Computed values

The (010) surface of Pt3Au2Ag (space group Amm2) (8.3 Å film) was studied in PET-OMAD-S (machine-learned potential), where its surface energy γ equals 1.6 J/m^2.
Within PET-OMat-S (machine-learned potential), the (100) face of tetragonal cobalt nickel silicide (Co2NiSi6) (space group I4/mmm) (5.7 Å thin film) is found to have a surface energy γ of 1.6 J/m^2.
The (11-20) face of rhombohedral cesium bismuth fluoride (CsBiF6) (space group R-3) (12.4 Å thin film) was studied in PBE+D3(BJ) (remark: doubtful: it includes the strain energy of another functional's geometry), where its surface energy γ equals 0.2 J/m^2.
Within revPBE, the (111) face of bcc K (16.6 Å thin film) is found to have a surface energy γ of 0.2 J/m^2. In experiments on K (bcc, Im-3m), the mean surface energy is 0.149 J/m².